First-principles data

## CaO in Pm-3m
HSE06 with spin-orbit coupling results
E_inv (HSE06, negative for inverted bands): 4.81 eV
HSE06+SOC band gap: 4.48 eV
topological bandgap E_g,topo (HSE06): 0.00 eV

## monoclinic In2SnSe4 in C2/m, No. 12
HSE06 with spin-orbit coupling results
E_inv (HSE06, negative for inverted bands): 0.77 eV
HSE06+SOC band gap: 0.14 eV
topological bandgap E_g,topo (HSE06): 0.00 eV